Computed values

r2SCAN with a full core hole run on amorphous multicomponent oxide with In, Ga and Zn cations in a mole ratio of 3:2:1, hydroxyl's O at interstitial H (charge +1) (remark: such values missed their lab check; a learned potential made the glass; some sites include a lasting rearrangement of the glass) finished: scatter (1σ) of the centroid of the O K-edge absorption (over 32 sites) = 0.25 eV, centroid of the O K-edge absorption (over 528 to 548 eV, with 1 eV broadening, calibrated to ZnO's measured peak, mean over the 3 sites where it's bonded to 1 Ga and 1 Zn) = 539.28 eV, centroid of the O K-edge absorption (over 528 to 548 eV, with 1 eV broadening, calibrated to ZnO's measured peak, mean over the 4 sites where it's bonded to 2 In) = 539.29 eV, centroid of the O K-edge absorption (over 528 to 548 eV, with 1 eV broadening, calibrated to ZnO's measured peak, mean over the 8 sites where it's bonded to 2 In and 1 Ga) = 539.42 eV, centroid of the O K-edge absorption (over 528 to 548 eV, with 1 eV broadening, calibrated to ZnO's measured peak, mean over the 4 sites where it's bonded to 2 In and 1 Zn) = 539.29 eV, centroid of the O K-edge absorption (over 528 to 548 eV, with 1 eV broadening, calibrated to ZnO's measured peak, mean over the 5 sites where it's bonded to 1 In and 1 Ga) = 539.47 eV